Simulation summary

[r2SCAN meta-GGA] RbK2Mg2F7 (space group I4/mmm, #139): theoretical direct gap E_g^dir = 7.82 eV
[r2SCAN meta-GGA] BaThF6 (space group P-1): shortest Th–F distance = 2.27 angstrom, shortest Ba–F distance = 2.63 angstrom
[r2SCAN+U] Mn2CrTaO6 (space group R3): 3d-projected electron count per Mn site in the occupied bands = 5.2, mean energy of the filled manganese 3d states measured from the valence band edge = -2.29 eV, 3d-projected electron count per Cr site in the occupied bands = 4.1, mean energy of the filled chromium 3d states measured from the valence band edge = -2.42 eV, 5d-projected electron count per Ta site in the occupied bands = 2.4, mean energy of the filled tantalum 5d states measured from the valence band edge = -5.02 eV
[r2SCAN+rVV10] Rb2Ca2BiAs (space group P4mm, #99): ΔH_f = -0.9 eV per atom
[r2SCAN meta-GGA] V3CrPd12 (space group P4/mmm, #123): shortest V–Pd distance = 2.70 angstrom, NN Pd–Pd separation = 2.73 angstrom, shortest Cr–Pd distance = 2.74 angstrom
[r2SCAN meta-GGA] Ag3TcBr2F6 (space group C2/m, #12): average QTAIM charge of Ag = 0.71 e, average QTAIM charge of Tc = 2.53 e, average QTAIM charge of Br = -0.36 e, average QTAIM charge of F = -0.66 e
[r2SCAN meta-GGA] ScMg3Au2 (space group Pmc2_1, #26): electric field gradient (EFG) V_zz at scandium nuclei = 1.88 ×10²¹ V/m², Sc quadrupolar asymmetry parameter η_Q = 0.62, modulus of the scandium nuclear quadrupole coupling e²Qq/h = 9.99 MHz, position of the highest-frequency peak in the scandium NQR spectrum = 2.05 MHz
[r2SCAN meta-GGA] YSc3 (space group Imm2, #44): relative change in magnetic moment per unit volumetric strain, (dM/M)/(dV/V) = 0.08, hydrostatic bulk modulus = 51.4 GPa
[HSE06 hybrid DFT] C12H8CuN4O2 (space group P2_1, #4): largest sphere-integrated Cu moment magnitude = 0.71 μB
[r2SCAN meta-GGA] Ba2PuO3N (space group Immm, #71): conduction-band density-of-states effective mass = 7.0 m_0, effective density of states in the conduction band at room temperature = 4.6e+20 per cm³, energy of the next same-spin conduction band above the lowest conduction band = 0.35 eV, effective mass of holes = 34 m_0, hole DOS effective mass = 16 m_0, effective density of states in the valence band at room temperature = 1.7e+21 per cm³
[r2SCAN meta-GGA] YNbNi2Sn2 (space group Pmn21): 4d-projected electron count per Y site in the occupied bands = 2.3, mean energy of the filled yttrium 4d states measured from the valence band edge = -1.98 eV, 4d-projected electron count per Nb site in the occupied bands = 4.3, mean energy of the filled niobium 4d states measured from the valence band edge = -2.08 eV, 3d-projected electron count per Ni site in the occupied bands = 8.8, mean energy of the filled nickel 3d states measured from the valence band edge = -1.98 eV
[r2SCAN meta-GGA] AcPdPtO6 (space group P-31c): volume = 14 Å³/atom
[r2SCAN+U] Ag3CoCl2F6 (space group P-1, #2): total magnetic moment per atom = 0.0 μB per atom
[r2SCAN meta-GGA] LiNbAs2O7 (space group P1): ΔH_f = -1.9 eV per atom
[HSE06 hybrid DFT] PrEuCuS3 (space group Pnma, #62) (remark: 4f levels left out): theoretical direct gap E_g^dir = 1.18 eV
[r2SCAN+rVV10] HgIn4I2Br2 (space group C2/m, #12): Fermi-level DOS including spin-orbit effects = 0.017 per eV per atom